First-principles data

Task: estimate the PBE result for tetragonal O5 Si1 Zn3 in P4/nmm, no. 129 (+1% biaxial strain in the (001) plane, other dimensions held).
Answer: me* 0.27 m0